Calculated properties

## Nb₃Ta₂Ti in No. 12
r²SCAN results
real part of the relative permittivity at 633 nm: -5.0
ε″(633 nm): 11

## Ge₆Mo₂Ti in No. 21
r²SCAN results
real part of the relative permittivity at 633 nm: 14
ε″(633 nm): 30

## CoGa₄Ni₂Sc in No. 166
r²SCAN results
real part of the relative permittivity at 633 nm: -1.3
ε″(633 nm): 15

## S₄SnY₆ in No. 63
r²SCAN results
real part of the relative permittivity at 633 nm: -4.1
ε″(633 nm): 7.1

## Ag₃Ca₄Sn in No. 166
r²SCAN results
real part of the relative permittivity at 633 nm: -7.9
ε″(633 nm): 7.3

## Ag₄Ba₃Ca₃ in No. 38
r²SCAN results
real part of the relative permittivity at 633 nm: -7.4
ε″(633 nm): 8.1

## Ca2SnBi5 in Cmmm
r²SCAN+rVV10 results
real part of the relative permittivity at 633 nm: -23
ε″(633 nm): 15

## AsHfPTi in No. 164
r²SCAN results
real part of the relative permittivity at 633 nm: 2.2
ε″(633 nm): 20

## Co₃La₂ in No. 164
r²SCAN+rVV10 results
real part of the relative permittivity at 633 nm: 3.7
ε″(633 nm): 24

## NiPtSr₂ in No. 38
r²SCAN results
real part of the relative permittivity at 633 nm: 2.0
ε″(633 nm): 12

## Co₂InTi in No. 225
r²SCAN results
real part of the relative permittivity at 633 nm: 13
ε″(633 nm): 24

## CuC₅O₂N₂H₃Br in No. 26
r²SCAN+rVV10 results
real part of the relative permittivity at 633 nm: 3.7
ε″(633 nm): 0.82